Calculated properties

We ran DFT-r2SCAN on Hf0.5Zr0.5O2 in the polar orthorhombic Pca2_1 structure with Al replacing 6.25% and Y replacing 6.25% of the cations, charge-balanced by vacancies on 3.12% of the O sites (zero stress, single Hf14Zr14Al2Y2O62 SQS, homogeneous polarization switching via Pbcm, O ions crossing the cation planes) (remark: the same calculation in r2SCAN+rVV10 missed its lab check; real films switch at far lower fields) and found that its intrinsic coercive field from the maximum slope of the switching path, forward is 15.7 MV/cm and its intrinsic switching field from the maximum slope of the energy path, backward is 17.6 MV/cm.
We ran DFT-PBEsol on polar orthorhombic (Pca21) Hf0.5Zr0.5O2 with Ca on 3.12% of the cation sites and compensating vacancies on 1.56% of the O sites ((111) film at 0% biaxial strain, one quasi-random Zr16Hf15CaO63 cell, uniform polarization reversal through the tetragonal structure) (remark: the same calculation in r2SCAN+rVV10 missed its lab check; real films switch at far lower fields) and found that its intrinsic coercive field from the maximum slope of the switching path, forward is 10.0 MV/cm and its intrinsic switching field from the maximum slope of the energy path, backward is 9.0 MV/cm.
When cerium-doped HfO2 in the polar Pca2_1 phase, Ce on 6.25% of cation sites ((111) epitaxial film, biaxial strain of -1%, alloy modelled by one Hf30Ce2O64 SQS, spatially uniform switching by oxygen transit through the metal planes, via Pbcm) is calculated with r2SCAN+rVV10 (remark: this method missed its lab check; real films switch at far lower fields), the intrinsic coercive field from the maximum slope of the switching path, forward is 18.9 MV/cm and the intrinsic switching field from the maximum slope of the energy path, backward is 18.5 MV/cm.
We ran DFT-PBEsol on the polar Pca2₁ phase of HfO2 with 3.12 cat.% In and 3.12 cat.% Ta (zero stress, one Hf30InTaO64 SQS supercell, coherent switching path through the t-phase) (remark: the same calculation in r2SCAN+rVV10 missed its lab check; real films switch at far lower fields) and found that its intrinsic coercive field from the maximum slope of the switching path, forward is 17.3 MV/cm and its intrinsic switching field from the maximum slope of the energy path, backward is 18.5 MV/cm.
We ran DFT-r2SCAN on ZrO2 in the polar orthorhombic Pca2_1 structure with Gd replacing 3.12% and Sc replacing 3.12% of the cations, charge-balanced by vacancies on 1.56% of the O sites (σ = 0, one Zr30GdScO63 SQS supercell, coherent polarization reversal with polar/spacer layer exchange) (remark: the same calculation in r2SCAN+rVV10 missed its lab check; real films switch at far lower fields) and found that its intrinsic coercive field from the maximum slope of the switching path, forward is 8.4 MV/cm and its intrinsic switching field from the maximum slope of the energy path, backward is 5.7 MV/cm.
We ran r2SCAN+rVV10 on the polar Pca2₁ phase of HfO2 with 6.25 cat.% La and 3.12 cat.% Mo (zero stress, one Hf29La2MoO64 SQS supercell, coherent switching path through the t-phase) (remark: this method missed its lab check; real films switch at far lower fields) and found that its intrinsic coercive field from the maximum slope of the switching path, forward is 11.4 MV/cm and its intrinsic switching field from the maximum slope of the energy path, backward is 13.6 MV/cm.
When polar orthorhombic (Pca21) HfO2 with Ba on 3.12% of the cation sites and compensating vacancies on 1.56% of the O sites ((001) epitaxial film, biaxial strain of +3%, alloy modelled by one Hf31BaO63 SQS, spatially uniform switching by oxygen transit through the metal planes, via Pbcm) is calculated with r2SCAN+rVV10 (remark: this method missed its lab check; real films switch at far lower fields), the intrinsic coercive field from the maximum slope of the switching path, forward is 16.9 MV/cm and the intrinsic switching field from the maximum slope of the energy path, backward is 16.6 MV/cm.
When vacancy-compensated, anion-doped Pca2₁ Hf0.5Zr0.5O2 with N on 6.25% of anion sites and 3.12% of O sites empty (σ = 0, one Hf16Zr16O58N4 SQS supercell, coherent polarization reversal with polar/spacer layer exchange) is calculated with r2SCAN+rVV10 (remark: this method missed its lab check; real films switch at far lower fields), the intrinsic coercive field from the maximum slope of the switching path, forward is 6.1 MV/cm and the intrinsic switching field from the maximum slope of the energy path, backward is 3.3 MV/cm.
When cerium-doped Hf0.5Zr0.5O2 in the polar Pca2_1 phase, Ce on 9.38% of cation sites (zero stress, one Zr15Hf14Ce3O64 SQS supercell, coherent switching path through the t-phase) is calculated with DFT-r2SCAN (remark: the same calculation in r2SCAN+rVV10 missed its lab check; real films switch at far lower fields), the intrinsic coercive field from the maximum slope of the switching path, forward is 10.7 MV/cm and the intrinsic switching field from the maximum slope of the energy path, backward is 10.3 MV/cm.
We ran DFT (LDA) on polar orthorhombic (Pca21) ZrO2 with N on 3.12% of the anion sites and compensating vacancies on 1.56% of the O sites (stress-free, Zr32O61N2 cell, uniform polarization reversal through the tetragonal structure) (remark: the same calculation in r2SCAN+rVV10 missed its lab check; real films switch at far lower fields) and found that its intrinsic coercive field from the maximum slope of the switching path, forward is 8.5 MV/cm and its intrinsic switching field from the maximum slope of the energy path, backward is 7.6 MV/cm.
We ran DFT-PBEsol on polar orthorhombic (Pca21) ZrO2 with Gd on 6.25% of the cation sites and compensating vacancies on 1.56% of the O sites (ε = +1% (biaxial), (001) film, Zr30Gd2O63 SQS supercell, uniform P reversal, spacer and polar layers trading places) (remark: the same calculation in r2SCAN+rVV10 missed its lab check; real films switch at far lower fields) and found that its intrinsic coercive field from the maximum slope of the switching path, forward is 5.9 MV/cm and its intrinsic switching field from the maximum slope of the energy path, backward is 6.1 MV/cm.
When polar orthorhombic (Pca21) ZrO2 with Ca on 3.12% of the cation sites and compensating vacancies on 1.56% of the O sites ((111) epitaxial film, biaxial strain of +2%, alloy modelled by one Zr31CaO63 SQS, spatially uniform switching by oxygen transit through the metal planes, via Pbcm) is calculated with DFT (LDA) (remark: the same calculation in r2SCAN+rVV10 missed its lab check; real films switch at far lower fields), the intrinsic coercive field from the maximum slope of the switching path, forward is 17.4 MV/cm and the intrinsic switching field from the maximum slope of the energy path, backward is 16.0 MV/cm.
When ZrO2:Ge in the polar orthorhombic phase at 12.5% cation substitution, the dopants filling adjacent (100) cation planes in turn (zero stress, Zr28Ge4O64 supercell, homogeneous switching with the polar and spacer layers exchanging roles) is calculated with DFT (LDA) (remark: the same calculation in r2SCAN+rVV10 missed its lab check; real films switch at far lower fields), the intrinsic coercive field from the maximum slope of the switching path, forward is 8.5 MV/cm and the intrinsic switching field from the maximum slope of the energy path, backward is 6.8 MV/cm.
We ran DFT-PBEsol on polar orthorhombic (Pca21) HfO2 with Ti on 6.25% of the cation sites ((111) film at -3% biaxial strain, one quasi-random Hf30Ti2O64 cell, uniform polarization reversal with oxygen crossing the cation planes, through Pbcm) (remark: the same calculation in r2SCAN+rVV10 missed its lab check; real films switch at far lower fields) and found that its intrinsic coercive field from the maximum slope of the switching path, forward is 17.3 MV/cm and its intrinsic switching field from the maximum slope of the energy path, backward is 15.7 MV/cm.
We ran DFT-r2SCAN on polar orthorhombic (Pca21) HfO2 with Ba on 9.38% of the cation sites and compensating vacancies on 4.69% of the O sites (zero stress, one Hf29Ba3O61 SQS supercell, coherent switching path through the t-phase) (remark: the same calculation in r2SCAN+rVV10 missed its lab check; a more distorted form of the stress-free polar phase is lower; the tetragonal structure is no minimum here, so the path may pass by others; real films switch at far lower fields) and found that its intrinsic coercive field from the maximum slope of the switching path, forward is 23.3 MV/cm and its intrinsic switching field from the maximum slope of the energy path, backward is 21.0 MV/cm.
We ran DFT-PBEsol on germanium-doped Hf0.25Zr0.75O2 in the polar Pca2_1 phase, Ge on 6.25% of cation sites (zero stress, one Zr23Hf7Ge2O64 SQS supercell, coherent switching path through the t-phase) (remark: the same calculation in r2SCAN+rVV10 missed its lab check; real films switch at far lower fields) and found that its intrinsic coercive field from the maximum slope of the switching path, forward is 7.8 MV/cm and its intrinsic switching field from the maximum slope of the energy path, backward is 6.8 MV/cm.